Computed values

Task: estimate the r2SCAN+rVV10 result for the (001) surface plane of orthorhombic HgIn4Te3 in Pmn2_1, no. 31 (outermost layer In, subsurface 3 In).
Answer: WF 3.86 eV

Q: What does r²SCAN give for the (111) surface of SmRu2B2 in Fddd (ending in Sm over B)?
A: The WF is 3.23 eV.

Q: What does r²SCAN give for the (001) surface plane of tetragonal YFe4Ge2 in P4_2/mnm, no. 136 (outermost layer YFe4Ge2, subsurface YFe4Ge2)?
A: The WF is 3.86 eV.

Q: What does r²SCAN give for the (010) surface plane of monoclinic Hf5NbC6 in C2/m, no. 12 (outermost layer Hf2C2, subsurface HfNbC2)?
A: The WF is 3.28 eV.

Task: estimate the r²SCAN result for the (0001) surface of shandite Rh3Sn2S2 in R-3m (ending in Sn over S).
Answer: WF 4.42 eV

Q: What does r²SCAN give for the (101) surface plane of tetragonal DyMn12 in I-4m2, no. 119 (outermost layer a half-occupied layer of Mn, subsurface Mn and 2 Mn)?
A: The WF is 4.17 eV.

Task: estimate the r2SCAN+rVV10 result for the (001) surface plane of tetragonal Ag2CuSnSe4 in I-4, no. 82 (outermost layer a half-occupied layer of AgCu, subsurface 2 Se).
Answer: WF 4.36 eV

Q: What does r²SCAN give for the (110) surface plane of orthorhombic Ti2ZnB2 in Cmmm, no. 65 (outermost layer a half-occupied layer of Zn, subsurface B)?
A: The WF is 4.52 eV.

Q: What does r²SCAN give for the (010) surface plane of orthorhombic Ca3Zn4Si4 in Immm, no. 71 (outermost layer Ca3Zn4Si4, subsurface Ca3Zn4Si4)?
A: The WF is 3.81 eV.

Q: What does r²SCAN give for the (103) surface of LaMnCoSi2 in I-4m2 (ending in Mn over Si)?
A: The WF is 3.40 eV.

Task: estimate the r²SCAN result for the (031) surface plane of orthorhombic Cr8P5 in Amm2, no. 38 (outermost layer P, subsurface Cr).
Answer: WF 4.62 eV

Q: What does r²SCAN give for the (001) surface plane of tetragonal MgCrPd6 in P4/mmm, no. 123 (outermost layer MgPd, subsurface 2 Pd)?
A: The WF is 4.33 eV.

Task: estimate the r²SCAN result for the (100) surface of Y6PtSe2S3 in C2/m (ending in Y2SeS over Y2PtS).
Answer: WF 2.54 eV

Q: What does r2SCAN+rVV10 give for the (011) surface plane of orthorhombic CaY4Bi5 in Immm, no. 71 (outermost layer Ca, subsurface Bi)?
A: The WF is 3.36 eV.

Task: estimate the r²SCAN result for the (100) surface plane of tetragonal BaCu6As2 in P4/mmm, no. 123 (outermost layer Cu3As2, subsurface BaCu3).
Answer: WF 5.26 eV

Q: What does r²SCAN give for the (11-20) surface plane of hexagonal NdNiAl in P-62m, no. 189 (outermost layer Al, subsurface 2 Nd)?
A: The WF is 2.90 eV.